{"formula": "orthorhombic CsCoAmSe3", "sg": "Cmcm, No. 63", "xc": "r2SCAN+rVV10", "magnitude of CQ(Co) [MHz]": 24.6, "highest-frequency Co NQR line [MHz]": 4.90}
{"formula": "tetragonal TiTaMoGa", "sg": "P4mm, No. 99", "xc": "r2SCAN meta-GGA", "magnitude of CQ(Ta) [MHz]": 298, "highest-frequency Ta NQR line [MHz]": 63.9, "electric field gradient Vzz at Mo [×10²¹ V/m²]": 7.25, "electric field gradient asymmetry η at the molybdenum nucleus": 0.00, "magnitude of CQ(Mo) [MHz]": 3.86, "highest-frequency Mo NQR line [MHz]": 1.16}
{"formula": "orthorhombic CaIrZnGa", "sg": "Amm2, No. 38", "xc": "r2SCAN meta-GGA", "magnitude of CQ(Ga) [MHz]": 28.0, "highest-frequency Ga NQR line [MHz]": 14.7}
{"formula": "orthorhombic CaCoHf2N4", "sg": "Cmcm, No. 63", "xc": "r2SCAN meta-GGA", "magnitude of CQ(Co) [MHz]": 29.8, "highest-frequency Co NQR line [MHz]": 5.80, "electric field gradient Vzz at Hf [×10²¹ V/m²]": 6.66, "electric field gradient asymmetry η at the hafnium nucleus": 0.35, "magnitude of CQ(Hf) [MHz]": 542, "highest-frequency Hf NQR line [MHz]": 115}
{"formula": "Ca2Cu4Al5", "sg": "Fmmm", "xc": "r2SCAN meta-GGA", "magnitude of CQ(Cu) [MHz]": 9.91, "highest-frequency Cu NQR line [MHz]": 5.21}
{"formula": "orthorhombic RbKMgH4", "sg": "Cmcm, No. 63", "xc": "r2SCAN meta-GGA", "magnitude of CQ(K) [MHz]": 0.384, "highest-frequency K NQR line [MHz]": 0.203, "electric field gradient Vzz at Mg [×10²¹ V/m²]": -0.92, "electric field gradient asymmetry η at the magnesium nucleus": 0.00, "magnitude of CQ(Mg) [MHz]": 4.44, "highest-frequency Mg NQR line [MHz]": 1.33}
{"formula": "triclinic Li4MnNbW2O12", "sg": "P1, No. 1", "xc": "r2SCAN+U", "magnitude of CQ(Nb) [MHz]": 40.3, "highest-frequency Nb NQR line [MHz]": 6.52}
{"formula": "monoclinic Tl2HfI2Br4", "sg": "C2/m, No. 12", "xc": "r2SCAN+rVV10", "magnitude of CQ(Br) [MHz]": 75.4, "highest-frequency Br NQR line [MHz]": 38.1}
{"formula": "tetragonal SrLaMg2", "sg": "P4/mmm, No. 123", "xc": "r2SCAN meta-GGA", "magnitude of CQ(La) [MHz]": 15.2, "highest-frequency La NQR line [MHz]": 3.25}
{"formula": "trigonal TaHS", "sg": "P-3m1, No. 164", "xc": "r2SCAN+rVV10", "magnitude of CQ(H) [MHz]": 0.059, "highest-frequency H NQR line [MHz]": 0.044, "electric field gradient Vzz at S [×10²¹ V/m²]": -2.75, "electric field gradient asymmetry η at the sulfur nucleus": 0.00, "magnitude of CQ(S) [MHz]": 4.62, "highest-frequency S NQR line [MHz]": 2.31}
{"formula": "spinel Li2NiMn3O8", "xc": "r2SCAN+U", "magnitude of CQ(Ni) [MHz]": 4.93, "highest-frequency Ni NQR line [MHz]": 2.46, "electric field gradient Vzz at Mn [×10²¹ V/m²]": -1.53, "electric field gradient asymmetry η at the manganese nucleus": 0.74, "magnitude of CQ(Mn) [MHz]": 12.2, "highest-frequency Mn NQR line [MHz]": 3.37}
{"formula": "tetragonal NaCu2HgF8", "sg": "I422, No. 97", "xc": "r2SCAN meta-GGA", "magnitude of CQ(Cu) [MHz]": 99.7, "highest-frequency Cu NQR line [MHz]": 49.9, "electric field gradient Vzz at F [×10²¹ V/m²]": 14.5, "electric field gradient asymmetry η at the fluorine nucleus": 0.41}